| Formula | Space group | Case | Method | Remark | Result |
|---|---|---|---|---|---|
| Nb2CuCS2 | P3m1 | -1% biaxial strain in the (11-20) plane | PBEsol+DMFT | - | largest long-lived d-shell local moment in the paramagnetic state 0.085 μB; largest instantaneous d-electron local moment 1.674 μB; ratio of the quasiparticle effective mass to the band mass 1.065 |
| Mg2PtAg | Pmmm | - | optB88-vdW | - | formation enthalpy -0.61 eV per atom |
| BeTe | F-43m | +2.25% shear strain between [110] and [001] | r²SCAN | - | static dielectric constant κ 8.2 |
| Zn2Sn2PAs3 | C2 | - | GGA-PBEsol | - | formation enthalpy -0.16 eV per atom |
| Sc2InN | R-3m | - | SevenNet-0 (machine-learned potential) | - | VRH shear modulus G 44.45 GPa; isotropic Young's modulus in the Voigt–Reuss–Hill (VRH) scheme 120.2 GPa; C11 216.4 GPa; C12 118.5 GPa; C13 94.04 GPa; C33 181.3 GPa |
| KGaSnS4 | I-4 | - | MACE-MPA-0 (machine-learned potential) | - | formation enthalpy -0.75 eV per atom |
| SrPbHf2O6 | Imm2 | uniaxially strained by -1% along [001] | r²SCAN | without LO-TO splitting | maximum zone-center phonon frequency (no LO-TO splitting) 816 1/cm |
| InSnSb | P3m1 | on the lattice of AuSnSb | HSEsol | doubtful | mean magnitude of the group velocity on the Fermi surface 10.80 10⁵ m/s |
| MoTeS4 | P2/m | - | r2SCAN+rVV10 | - | a 6.150 Å; lattice parameter b 3.656 Å; unit cell dimension c 6.420 Å; mass per unit volume 4.298 g/cm^3; ⟨dNN⟩ 2.487 Å; interaxial angle β in the conventional cell 109.7 degrees |
| HfTa2Ti3N6 | P-6m2 | - | HISS | - | V/N 10.0 Å³ per atom |
| GeSi7 | I-42m | (001) in-plane biaxial strain of +3%, no out-of-plane cell relaxation | r²SCAN | - | total energy per atom referenced to zero strain 23.84 meV per atom; ⟨σ∥⟩ (tension positive) 5.891 GPa |
| Fe7Co | R-3m | - | EAM (force field) | without LO-TO splitting | maximum zone-center phonon frequency (no LO-TO splitting) 280 1/cm |
| Mo2RhPt | Pmmm | - | GGA-PBEsol | - | isotropic aggregate VS 3.441 km s⁻¹; elastic-constant Debye temperature TD 466.6 K |
| CdB2PbO6 | R-3 | (10-10) in-plane biaxial strain of +2.4%, no out-of-plane cell relaxation | r²SCAN | - | static dielectric constant κ 11.7 |
| Al4BAs5 | R3m | - | revPBE0 | - | calculated minimum vertical band gap 1.808 eV |
| In2AlGaP3As | Cm | +0.5% biaxial strain in the (010) plane | GGA-PBEsol | doubtful | static dielectric constant κ 13.6 |
| WPtCu | P4/nmm | - | DFT-LDA | - | formation enthalpy -0.16 eV per atom |
| Ba2AgAuO4 | C2/m | - | r2SCAN+D4 | doubtful | mh* (harmonic average over directions) 1.404 m₀ |
| trilithium nitride | Pm-3m | uniaxially strained by +3% along [001] | r2SCAN0 | - | calculated minimum vertical band gap 3.410 eV |
| LaNiAl3 | I-4m2 | - | HSE | - | V/N 19.4 Å³ per atom |
| K2TeS2 | Cmc2_1 | keeping the Rb2TeS2 lattice | GGA-PBEsol | without LO-TO splitting | maximum zone-center phonon frequency (no LO-TO splitting) 314 1/cm |
| Pd5AgSi | P4/mmm | - | GGA-PBEsol | - | C33 239.8 GPa; C44 57.56 GPa; Poisson's ratio from the Hill-averaged bulk and shear moduli 0.359; vL (polycrystal) 4.898 km s⁻¹; isotropic aggregate VS 2.300 km s⁻¹; elastic-constant Debye temperature TD 312.2 K |
| Be2CdHgSe4 | I-4 | - | HSE | - | formation enthalpy -0.71 eV per atom |
| HfCoNiSi3 | R3m | - | r2SCAN+rVV10 | doubtful: it includes the strain energy of another functional's geometry | formation enthalpy -0.49 eV per atom |